First-principles data

| compound | symmetry | method | magnetic moment [μB per atom] |
|---|---|---|---|
| Mg2Ni8P (magnesium nickel phosphide) | No. 123 | DFT (PBE) | 0.13 |